Calculated properties

| compound | theory | remark | n-SBH [eV] | p-SBH [eV] |
|---|---|---|---|---|
| As(0001) contact to ML MoSSe (S side down) | r²SCAN+rVV10 with HSE06 band edges | this method failed a lab check: a barrier's change between two contacts, against spectra | 0.201 | 1.75 |
| Nb5Te4(100) (I4/m) on top of Ca4Bi2O(001) (I4/mmm) | r²SCAN+rVV10 with HSE06 band edges | this method failed a lab check: a barrier's change between two metals on one substrate | 1.20 | -0.279 |